Simulation summary

* amorphous In-Ga-Zn-O (In:Ga:Zn = 3:1:1), Zn atom (with a share of the trapped electrons; neighbours O at 1.98 and 1.99 Å; nearest metal In at 2.55 Å; 5.41 Å from the defect) at interstitial H (charge -1; as a hydroxyl; nearest metals Ga at 2.5 Å, In at 2.7 Å, Ga at 2.7 Å, In at 2.9 Å and Ga at 3.1 Å): LAK on r2SCAN geometries (remark: such values missed their lab check; a learned potential made the glass; it may ionize in a larger cell; metals trap two of the electrons, and in HSE06 such forms are almost never as stable as charge +1; includes a lasting rearrangement of the glass) ⁶⁷Zn quadrupolar coupling constant C_Q 34.2 MHz, EFG tensor asymmetry 0.11
* TaF5 adsorbed on Al-terminated Al3Ta(110) precovered with 5.0 C2H5 per nm², 1.4 nm² cell: rev-vdW-DF2 (remark: the layer rearranges into a higher form than its reference, and a lower one may exist) shortest bond from adsorbate Ta to surface Ta 2.79 Å, shortest interfacial Ta–Al bond, adsorbate Ta to surface Al 3.04 Å, shortest interfacial F–Al bond, adsorbate F to surface Al 1.80 Å, largest Ta-F bond length inside the adsorbate 2.18 Å
* diffusion of oxygen atoms through the body-centred cubic tantalum lattice: RPBE (remark: the same calculation in r2SCAN missed its lab check) energy barrier for interstitial O migration 0.89 eV
* w-Zn0.67Mg0.33O with 12.5% Sc and 6.25% compensating vacancies on the cation sublattice, stress-free, one quasi-random Zn23Mg16Sc6O48 cell: DFT-LDA (remark: the same calculation in r2SCAN+rVV10 missed its lab check) ε∞,⊥ 3.82, high-frequency dielectric constant parallel to the c axis 3.90